| crystal | symmetry | case | functional | result |
|---|---|---|---|---|
| ordered Zr0.25Ti0.75O2 | C222 | (010) biaxial strain, ε = +3% | HSE06 | calculated direct band gap 3.417 eV |
| TiSn2S4Se2 | P-3m1 | -0.8% biaxial strain in the (0001) plane | PBE+D3(BJ) | out-of-plane strain ε⊥ for the (0001) orientation 0.577 % |
| ordered NiGa0.5Al0.5 | P4/mmm | (110) biaxial strain, ε = +2% | PBE | average DOS within approximately ±0.2 eV of the Fermi level 0.442 states/eV per atom; average electron speed at the Fermi level 6.653 10⁵ m/s; strain energy per atom 4.209 meV per atom; average of the two in-plane principal stresses (tension taken as positive) 2.702 GPa |
| Sc2RuBiO6 | R3 | - | MACE-MPA-0 (machine-learned potential) | incompressibility 138 GPa |